{"compound": "HfSiP2", "space_group": "Pm", "method": "BEEF-vdW", "ΔE_f [eV/atom]": -0.69}
{"compound": "MgZnRh2N2", "space_group": "P4/mmm, No. 123", "method": "GGA-PBEsol", "ΔE_f [eV/atom]": -0.05}
{"compound": "Sc5FeTe6", "space_group": "P-31m, No. 162", "method": "PET-OMat-S (machine-learned potential)", "ΔE_f [eV/atom]": -0.97}
{"compound": "SnCd4Se4Te", "space_group": "R3m, No. 160", "method": "r²SCAN", "remark": "doubtful: it includes the strain energy of another functional's geometry", "ΔE_f [eV/atom]": -0.56}
{"compound": "Sc3PtZn2", "space_group": "P-3m1, No. 164", "method": "r2SCAN+D3(BJ)-ATM", "ΔE_f [eV/atom]": -0.77}
{"compound": "Ti4CuAgAl6", "space_group": "C2/m, No. 12", "method": "r²SCAN", "ΔE_f [eV/atom]": -0.38}
{"compound": "HfTiSi", "space_group": "P4/nmm, No. 129", "method": "AM05", "ΔE_f [eV/atom]": -0.81}
{"compound": "CdHfO3", "space_group": "Cmcm, No. 63", "method": "DFT-LDA", "remark": "doubtful: it includes the strain energy of another functional's geometry", "ΔE_f [eV/atom]": -2.69}
{"compound": "BaAgBiSe3", "space_group": "P21/m", "method": "MS2", "remark": "doubtful: it includes the strain energy of another functional's geometry", "ΔE_f [eV/atom]": -0.93}
{"compound": "Y3Sc3AuSi2", "space_group": "P-62m, No. 189", "method": "PET-MAD-S 1.6 (machine-learned potential)", "ΔE_f [eV/atom]": -0.70}
{"compound": "FeCoS2", "space_group": "P-4m2, No. 115", "method": "rVV10", "ΔE_f [eV/atom]": -0.55}
{"compound": "BiInO3", "space_group": "Cm, No. 8", "method": "MACE-MPA-0 (machine-learned potential)", "ΔE_f [eV/atom]": -1.51}